First-principles data

CsHgScSe3 (space group Cmcm) by DFT-r2SCAN => cell volume per atom 30 Å3/atom
orthorhombic CuGe2P3 (space group Cmc21) by HSE06+D3 => cell volume per atom 19 Å3/atom